Simulation summary

We ran PBEsol on rescaled r2SCAN geometries on the C-H interstitial pair in Rh in Fm3̄m (supercell size: 108 sites) (remark: not checked against measurements) and found that its maximum binding energy among the configurations examined (attraction positive) is -0.015 eV.
When a surface N atom (bonded to 2 H and 3 Ti; donating an H bond to Cl, donating an H bond to N; 0.2 Å above the adsorbate-free surface's top heavy atom) beside intact adsorbed AlMe2Cl on (111)-oriented TiN with one NH on every N site of the next growth layer (adsorption density 1.08 nm⁻²) is calculated with PBEsol ΔSCF on r2SCAN+rVV10 geometries (remark: its lab check passed, but had no case like this; an idealized termination; a bond of the surface opens), the N 1s core-level binding energy (CLBE, Fermi-level reference, aligned to one measured peak) is 398.02 eV and the N 1s BE shift from the substrate signal is 0.58 eV.
We ran LAK on r2SCAN geometries on a Zn atom (with a share of the trapped electrons; neighbours O at 1.95, 2.01 and 2.04 Å; nearest metal In at 2.60 Å; 4.8 Å from the defect) at interstitial H (charge -1; as a hydroxyl; nearest metals Ga at 2.5 Å, Zn at 2.7 Å, Ga at 2.8 Å, Zn at 2.9 Å and In at 2.9 Å) in amorphous In-Ga-Zn oxide (In:Ga:Zn = 1:3:6) (remark: such values missed their lab check; a learned potential made the glass; metals trap two of the electrons, and in HSE06 such forms are almost never as stable as charge +1; includes a lasting rearrangement of the glass) and found that its nuclear quadrupole coupling constant C_Q of ⁶⁷Zn is 19.7 MHz and its asymmetry parameter of the nuclear quadrupole interaction is 0.45.
We ran RPBE on r2SCAN geometries on a Hf-on-W substitution in WN in Pm3̄m (rich limits from the elemental reference phases or the onset of spontaneous vacancy formation, neglecting secondary compound phases) (remark: not checked against measurements) and found that its heat of solution of bulk hafnium at the W-rich limit is -0.93 eV and its heat of solution of bulk hafnium at the N-rich limit is -1.41 eV.
When the reaction SiH3N(CH3)2* → SiH2N(CH3)2* + H* on Si-terminated TaSi2(10-12) precovered with 11.8 Si per nm² (1.53 nm² cell) is calculated with r2SCAN+rVV10//rev-vdW-DF2 (remark: the same calculation in rev-vdW-DF2 missed its lab check on clean surfaces' barriers; the saddle has no imaginary mode on a rigid slab; it binds differently on the clean surface), the coverage-induced shift of the transition-state energy from its clean-surface value, both relative to the gas phase is 1.09 eV.
When the reaction PtF6(g) + 1/2 B2H6(g) → Pt(s) + BF3(g) + 3 HF(g) is calculated with optB88-vdW//rev-vdW-DF2 (remark: this method missed its lab check, putting depositions too far uphill), the ZPE-uncorrected reaction energy (electronic energies only) is -11.53 eV, the reaction Gibbs energy at 200 °C with all gaseous species at partial pressures of 1 bar is -13.09 eV, the reaction Gibbs energy at 300 °C with all gaseous species at partial pressures of 1 bar is -13.42 eV and the reaction Gibbs energy at 400 °C with all gaseous species at partial pressures of 1 bar is -13.76 eV.
We ran r2SCAN meta-GGA on ZnS in P6₃mc (wurtzite) and found that its Bader atomic charge on Zn, site with 4 S neighbours is 0.95 e and its Bader atomic charge on S, site with 4 Zn neighbours is -0.95 e.
When the etch step (*N)SiF3 + SF4(g) → *N(SF3) + SiF4(g) (SF4 breaking the last Si-N back bond; once the site has reacted with 2 HF; the site also has a dative bond) on β-Si3N4(0001) with 6.0 NH2 and 6.0 NH per nm² (1.50 nm² cell) is calculated with r2SCAN+rVV10 (remark: this method missed its lab check on barriers; a higher saddle may lie on the way; other bonds change too; the reference surface relaxed to a lower form; the saddle covers only a later part of the step; the saddle covers only part of the step), the activation energy E_a of the reverse reaction from an intermediate is 1.17 eV.
When one Cl atom on isolated single-layer h-BN with a tetravacancy of one N and its three neighbours, functionalized with 6 H atoms, one on each rim atom (permeation TS) is calculated with r2SCAN+rVV10, the highest harmonic normal-mode frequency of the guest with all host atoms fixed is 261 1/cm and the 2nd highest harmonic vibrational frequency of the guest (sheet fixed) is 216 1/cm.
When a V_O–2H complex near the o-Hf₀.₅Zr₀.₅O₂(100)/a-SiO₂ interface (at a depth of 3.0 Å in orthorhombic Hf₀.₅Zr₀.₅O₂, measured from interface 1) is calculated with HISS (remark: one site in one model; not checked against measurements), the total detachment energy of 2 H to free atoms at unchanged charge state +1 is 3.71 eV, the total detachment energy of 2 H to free atoms at unchanged charge state 0 is 5.60 eV, the total detachment energy of 2 H to free atoms at unchanged charge state -1 is 5.62 eV, the total detachment energy of 2 H to free atoms at unchanged charge state -2 is 5.53 eV and the binding energy (positive if bound) relative to 2 free H atoms (Fermi level at the CBM of orthorhombic Hf0.5Zr0.5O2) is 5.53 eV.
When F on O's site in amorphous In-Ga-Zn oxide (In:Ga:Zn = 2:2:1) (at an O site originally bonded to In at 2.05 Å, In at 2.13 Å, In at 2.16 Å, Fermi level at the conduction band minimum, against ½F2 and ½O2) is calculated with HISS (remark: a learned potential made the glass; not checked against measurements; one site in one model; includes a lasting rearrangement of the glass), the formation energy of the defect in the -1 charge state is -0.63 eV.
When the ligand transfer F* + GeCl4 → Cl* + GeFCl3, which hands Cl to the added Al atom (originally bonded to 5 F) on α-AlF₃(011̄2) carrying one AlF₃ adspecies (cell area 1.92 nm²) is calculated with transition-state theory on HSE06-D3(BJ)//r2SCAN+rVV10 (remark: r2SCAN+rVV10 missed its lab check on barriers; a higher saddle may lie on the way; a lower path may exist; the barrier may be largely the molecule's release from another site; the products lie above the transition state), the base-10 logarithm of the forward rate per unoccupied site in s⁻¹, from the gas at 1 Torr, 150 °C is -6.9, the base-10 logarithm of the forward rate per unoccupied site in s⁻¹, from the gas at 1 Torr, 250 °C is -5.2, the base-10 logarithm of the forward rate per unoccupied site in s⁻¹, from the gas at 1 Torr, 350 °C is -4.0, the log10 of the rate constant (s⁻¹) from the adsorbed state at 150 °C is -2.4, the log10 of the rate constant (s⁻¹) from the adsorbed state at 250 °C is 0.6 and the log10 of the rate constant (s⁻¹) from the adsorbed state at 350 °C is 2.7.
When the complex formed by a N interstitial and a B-on-Ga substitution in GaN (charge +1, Cs symmetry, local vibrational mode: the 4th highest of 8) is calculated with r2SCAN meta-GGA (remark: may lie within the host's longitudinal optical band), the harmonic frequency is 768 1/cm, the harmonic frequency ω with nitrogen-15 substituted for the defect's nitrogen-14 atom is 767 1/cm and the harmonic LVM frequency for ¹⁰B instead of ¹¹B at the defect B site is 783 1/cm.
When the aqueous cleavage of the Ga-O bond of Ga(OH)2(H2O)-OIn(OH)2(H2O) (a cluster model of an oxide of In, Ga, Zn or Sn, such as IGZO or ITO) by HF2⁻ (3 further explicit waters, etchant at 1 mol/L, a path on which the metal first binds the new group) is calculated with PBE0-D3(BJ)/SMD//B3LYP-D4 (remark: this method missed its lab check; the change with temperature is unreliable; rough, as its top isn't a saddle; the metal has fewer neighbors than in many solids, so may react far more easily than its film; the metal may hold too few waters; ωB97M-V's barriers on metals are below measured ones; forms with a further bridge, which can be much lower, were left out), the base-10 logarithm of the per-bond Eyring rate in s⁻¹ at 80 °C and an etchant concentration of 1 mol L⁻¹ is 9.4.
When Al(C2H5)2Cl adsorbed on Al/Co-terminated CoAl(110) is calculated with detailed balance with unit sticking on r2SCAN+rVV10//rev-vdW-DF2 (remark: the same calculation in rev-vdW-DF2 missed its lab check on binding energies; the slab's lower magnetic state isn't used), the log10 of the thermal desorption rate constant k_des in s⁻¹ at 300 °C is 0.5.
When outward diffusion of O at the Mo/Si-terminated tetragonal MoSi₂(110) surface (3 O adatoms per cell (5.6 nm⁻²), the most weakly bound one resurfacing from its preferred site at most 2.15 Å deep to its preferred surface site while the rest remain adsorbed) is calculated with r2SCAN+rVV10 on rescaled rev-vdW-DF2 geometries (remark: not checked against measurements; metastable, as a structure with another adatom moved lies lower; a lower minimum on the inner side makes the barrier from there higher; the saddle leads to a state with another adatom moved; not the effective barrier, as the route passes a lower minimum that would trap the atom), the energy of the saddle point relative to the starting site, without zero-point energy is 0.29 eV.
When a Ga atom (bonded to 4 O; 2.85 Å from the defect) at interstitial H (charge +1; as a hydroxyl; nearest metals Zn at 2.4 Å, In at 2.5 Å, Zn at 2.5 Å, Ga at 2.6 Å and Zn at 2.7 Å) in a-In–Ga–Zn–O with cation ratio In:Ga:Zn = 3:2:1 is calculated with r2SCAN meta-GGA (remark: not checked against measurements; a learned potential made the glass; without the cell's charged background, about 0.2 eV higher per unit of positive charge; with the core hole its sign may differ), the initial-state Ga 1s binding energy relative to the average for gallium in the defect-free film is -0.30 eV and the Ga 1s binding energy shift in the initial-state approximation, relative to the same atom without the defect is 0.17 eV.
When a Re-on-Ta substitution in TaN in P6̄m2 is calculated with RPBE on r2SCAN geometries (remark: not checked against measurements), the solution energy of Re relative to bulk Re and bulk Ta is 3.23 eV.
When S trapped at a vacancy of Ta in Ta2N in P-31m (S next to 5 Ta and 1 N, host N displaced off the lattice sites) is calculated with r2SCAN meta-GGA (remark: rough, from a coarse k-mesh), the trace of the relaxation volume tensor is 5.3 Å³.
When the NiAl(110)-supported Pt_4 cluster (bare support) (most stable structure that is 3D or stands on the surface) is calculated with r2SCAN+rVV10, the smallest Pt-Pt separation within the cluster is 2.57 Å, the d_min to surface Al is 2.39 Å, the Bader net charge on the supported cluster (positive = electron-deficient) is -3.28 e, the m_s of the cluster (Hirshfeld, net) is 0.4 Bohr magnetons and the adhesion energy of the cluster to the support, without cluster relaxation energy (positive = attractive) is 11.65 eV.
When Sc on Hf's site near the interface of amorphous HfO2 on amorphous SiO2 (0.0 Å into the amorphous HfO2 from interface 2, at a site bonded to 7 O) is calculated with HISS (remark: one site in one model; involves a charge at which the stack's own anions bond to each other; the same calculation in HSE06 missed its lab check), the effective correlation energy U_eff at charge state 0 is -0.48 eV.
When the complex formed by a Sn-on-Ga substitution and a Li-on-Ga substitution in monoclinic Ga₂O₃ (charge 0, spin 1/2, on the Ga site with 6 O at a mean 2.00 Å and the Ga site with 6 O at a mean 2.00 Å, about C1 symmetry, nucleus: Ga with 4 O at 1.80 to 1.88 Å, 3.31 Å from the atom with the most spin) is calculated with r2SCAN on HSE06 geometries, the ⁶⁹Ga quadrupolar coupling constant C_Q is 19.2 MHz and the Voronoi spin population of the atom is -0.002 electrons.
When the aqueous conversion of [Ti(C6H4O2)2(OH)2]²⁻ (distorted octahedral, singlet, ligand bound by 4 phenolic O) to [TiO(C6H4O2)2]²⁻ (square pyramidal, singlet, ligand bound by 4 phenolic O) (balanced by liquid water; ligand, in any protonation state: catecholate) is calculated with LC-ωPBE-D3(BJ)/SMD//B3LYP-D4 with no outer waters (remark: not checked against measurements), the standard free energy change ΔG° at 25 °C is 1.0 kJ/mol.
When a surface Mo atom (bonded to 10 Mo, and to 2 C and Co of the adsorbate; 0.1 Å below the adsorbate-free surface's top heavy atom; one of 2 alike) beside the adsorbed product of the step CCTBA → CO* + C11H10Co2O5* (CCTBA dissociates at its Co-C bond) on bare Mo(110) surface (adsorption density 0.89 nm⁻²) is calculated with PBEsol ΔSCF on r2SCAN+rVV10 geometries (remark: its lab check passed, but had no case like this; the product may have lower forms), the Mo 3d5/2 core-level binding energy (CLBE, Fermi-level reference, aligned to one measured peak) is 227.66 eV and the Mo 3d5/2 BE shift from the substrate signal is -0.24 eV.
When an In atom (bonded to 5 O at 2.02 to 2.20 Å; 2.9 Å from the defect's centre; 1.1 Å into the amorphous In3GaZn2O8 from the interface) at interstitial O (charge 0; 1.0 Å into the amorphous HfO2 from the interface) in a stack of amorphous HfO2 on amorphous In3GaZn2O8 is calculated with r2SCAN ΔSCF on HSE06 geometries (remark: atoms' shifts narrowly missed their lab check; one small model of the interface), the In 3d core-electron binding energy shift (ΔCEBE), zeroed at the interior average of the amorphous In₃GaZn₂O₈ film without the defect is -0.02 eV.
We ran rev-vdW-DF2 on an ordered monolayer of the carboxylic acid C7H5F9O2 (R-COOH → RCOO* + H*, R = 1H,1H,2H,2H-perfluorohexyl, H* on a surface anion) on uncoated AlN(101̄0) substrate (3.24 molecules/nm², 1 per cell) (remark: this kind of calculation missed its lab check; such changes were mostly too negative) and found that its ΔΦ (vacuum level shift, no band bending) is -0.05 eV.
When near-interface oxygen vacancy in a-La₂O₃/a-SiO₂ (distance to interface 2 = 5.8 Å, in a-La₂O₃, La coordination number 3) is calculated with HSE06 hybrid DFT (remark: one site in one model), the total spin magnetisation in charge state +2 is 0.00 Bohr magnetons and the shortest distance between La atoms on opposite sides of the vacancy, charge state +2 is 3.75 Å.
We ran harmonic transition-state theory on r2SCAN+rVV10//rev-vdW-DF2 on the dissociation of adsorbed SiHCl₃ into adsorbed SiCl₃ and H on Cl-covered, Si-terminated tetragonal WSi₂(112) (8.0 Cl nm⁻²) (A = 1.24 nm²) (remark: the same calculation in rev-vdW-DF2 missed its lab check on clean surfaces' barriers; the surface itself rearranges; the layer rearranges into a lower form than its reference; counts from the reactant's rearranged layer; the top may be too high, as its layer is in a higher form than the reactant's; may include a further rebuilding of the surface; may be too fast, as any rise to the separated fragments isn't counted) and found that its log10 of the forward rate coefficient in s⁻¹ at 200 °C is -18.6, its log10 of the forward rate coefficient in s⁻¹ at 300 °C is -13.3 and its log10 of the forward rate coefficient in s⁻¹ at 400 °C is -9.5.
We ran HISS on an O vacancy with added 2 H near the interface of SiO2 on Si(001) (model 3) (depth in a-SiO₂ = 5.6 Å, relative to interface 1) (remark: one site in one model; one charge is only metastable; the passivant doesn't stay bonded at the defect; includes a wider rearrangement of the stack; its rebonding leaves an atom further out short of a bond; the defect moves or rebonds away from this site; its depth differs with its charge; the same calculation in HSE06 missed its lab check) and found that its defect level (+3/+2) above E_V of silicon is -3.02 eV.
We ran HSE06 hybrid DFT on Se on C's site in 4H-SiC in P63mc (4H polytype, charge +1, spin 1/2, on the hexagonal site of C, about Cs symmetry, nucleus: Si with 4 C at 1.87 to 1.90 Å, 3.14 Å from the atom with the most spin, mean of 2 alike) (remark: rough, as it's sensitive to the k-mesh; the isotropic part lacks core polarization) and found that its ²⁹Si isotropic hyperfine coupling constant is -19.6 MHz and its axial spin-dipolar term b of the ²⁹Si A-tensor (A∥ = a_iso + 2b) is -1.29 MHz.
We ran r2SCAN meta-GGA on an In atom (bonded to 6 O; 3.98 Å from the defect) at an O vacancy (charge +2; the missing O was bonded to 4 In; nearest metals In at 2.2 Å, In at 2.5 Å, In at 2.5 Å, In at 2.6 Å and In at 3.1 Å) in a-In–Ga–Zn–O with cation ratio In:Ga:Zn = 4:1:1 (remark: such values missed their lab check, which had only other elements; a learned potential made the glass) and found that its ¹¹⁵In C_Q is -289 MHz and its asymmetry parameter of the nuclear quadrupole interaction is 0.80.
We ran r2SCAN meta-GGA on an O atom (bonded to 4 In; 3.43 Å from the defect) at interstitial H (charge +1; as a hydroxyl; nearest metals In at 2.7 Å, In at 2.7 Å, In at 2.7 Å, In at 3.2 Å and In at 3.8 Å) in In₂O₃ (amorphous) (remark: such values missed their lab check; a learned potential made the glass; the structure isn't a minimum in HSE06) and found that its C_Q(¹⁷O) is 2.69 MHz and its asymmetry parameter of the nuclear quadrupole interaction is 0.70.